First-principles data

Si2Ti [Fddd], Fe diffusion by exchange with a vacancy, on Ti's site, paired with a vacancy of Ti, axes a < b < c
functional: PBEsol on r2SCAN geometries
magnetic moment of Fe at the transition state: 0.0 Bohr magnetons

Cu [Fm-3m], Fe substituting for Cu at an intrinsic stacking fault (ISF) on (111)
functional: r2SCAN meta-GGA
remark: an electronic state is unsure
magnetic moment of the iron atom on the lattice site closest to the fault: 2.98 Bohr magnetons
μ(Fe) far from the fault: 2.96 Bohr magnetons

Ag [Fm-3m], Fe_Ag at the unstable stacking fault along the 1/6[11-2] slip path on (111)
functional: r2SCAN meta-GGA
magnetic moment of the iron atom on the lattice site closest to the fault: 3.16 Bohr magnetons
μ(Fe) far from the fault: 3.16 Bohr magnetons

InN [P63mc], Fe on In's site at the I1 stacking fault on (0001), charge 0
functional: r2SCAN meta-GGA
magnetic moment of the iron atom on the lattice site closest to the fault: 3.91 Bohr magnetons
μ(Fe) far from the fault: 3.91 Bohr magnetons

NiAl [Pm-3m], Fe migration by the vacancy mechanism, on Ni's site, paired with a vacancy of Ni
functional: PBEsol on r2SCAN geometries
magnetic moment of Fe at the transition state: 0.1 Bohr magnetons

AlAs [F-43m], Fe substituting for Al at an intrinsic stacking fault (ISF) on (111), charge 0
functional: r2SCAN meta-GGA
magnetic moment of the iron atom on the lattice site closest to the fault: 3.72 Bohr magnetons
μ(Fe) far from the fault: 3.71 Bohr magnetons

Ge [Fd-3m], interstitial Fe at the coherent twin boundary on (111), charge 0
functional: r2SCAN (VASP)
Fe magnetic moment at the lowest-energy site in the fault: 1.96 Bohr magnetons
μ(Fe) far from the fault: 2.24 Bohr magnetons

AsIn [F-43m], Fe solute atom at an In lattice site, coherent TB on (111),, a rotation twin, charge 0
functional: r2SCAN meta-GGA
magnetic moment of the iron atom on the lattice site closest to the fault: 3.67 Bohr magnetons
μ(Fe) far from the fault: 3.67 Bohr magnetons